First-principles data

With r2SCAN, we obtain for an O atom (bonded to 2 In, 1 Ga and 1 Zn; 3.31 Å from the defect) at interstitial H (charge -1; as a hydroxyl; nearest metals Zn at 2.4 Å, Zn at 2.5 Å, In at 2.7 Å, In at 2.9 Å and In at 3.0 Å) in amorphous indium gallium zinc oxide with an atomic ratio of In:Ga:Zn = 2:1:2 (remark: such values missed their lab check; a learned potential made the glass; it may ionize in a larger cell; metals trap two of the electrons, and in HSE06 such forms are almost never as stable as charge +1; includes a lasting rearrangement of the glass) a ¹⁷O C_Q of -3.62 MHz and an EFG asymmetry parameter η of 0.50.

Calculations on the W_Ni substitution at the CSL Σ5 (210)[001] symmetric tilt boundary in CaF2-structured NiSi₂ (one solute atom per 1.30 nm²) with PBEsol (remark: not checked against measurements; the cut leaves faces that lie above the crystal's plain ones) yield a Rice-Wang ΔW_sep per solute, most favorable free-surface site on either side of the fracture (< 0 embrittling) of 0.50 eV.

With r2SCAN on HSE06 geometries, we obtain for Al on Si's site next to a vacancy of O in HfSiO4 in I41/amd (charge 0, spin 1/2, about Cs symmetry, nucleus: O with 1 Si at 1.65 Å and 2 Hf at 2.15 to 2.24 Å, 3.85 Å from the atom with the most spin) a spin density integrated over the atom's Voronoi cell of 0.051 electrons.

Calculations on a Ga atom (bonded to 4 O at 1.82 to 1.91 Å) in a-In-Ga-O (cation ratio In:Ga = 1:5) (defect-free, quenched sample 5) with HSE06 on r2SCAN geometries (remark: such values missed their lab check; a learned potential made the glass) yield a C_Q (e²qQ/h) of ⁷¹Ga of 16.7 MHz.